DFT results

MgB2SiO6 (space group #148) by vdW-DF-cx => calculated energy gap 5.76 eV
TiZrBa2N4 (space group #82) by r2SCAN => lowest optical phonon frequency at Γ (imaginary shown as negative) 98.36 cm-1, mean high-frequency relative permittivity 6.580, zero-frequency electronic refractive index (directional average) 2.565, Δn (ne − no) -0.133